| crystal | space group | theory | remark | energy of mixing from In5GaAs6 and In5GaN6 in the Cm structure [meV/atom] |
|---|---|---|---|---|
| In5GaAs2N4 | Cm | LDA | doubtful: it includes the strain energy of another functional's geometry | 118.8 |